Computed values

a bilayer of SnSSe (S-Sn-Se from the bottom) on GaSe in AbbA AbC stacking, sites lettered from the bottom, anions in capitals, strained to a common lattice
functional: rev-vdW-DF2
remark: not checked against measurements; sensitive to the choice of valence shells
energy difference from the AbbA BcA-stacked bilayer: 81.94 meV per unit cell
spacing of the atomic planes bounding the van der Waals gap: 3.743 Å

bilayer of HfSSe (Se-Hf-S from the bottom) on GaSe with its upper layer shifted 7/12 of the cell's long diagonal from AbbA AbC stacking, bottom-up site labels, anion sites upper case, layers lattice-matched by strain, AbbA BcA located at 1/3
functional: r2SCAN+rVV10
remark: not checked against measurements
energy difference from the AbbA BcA-stacked bilayer: 16.14 meV per unit cell
spacing of the atomic planes bounding the van der Waals gap: 3.326 Å
potential step (top vacuum minus bottom vacuum): 65.2 mV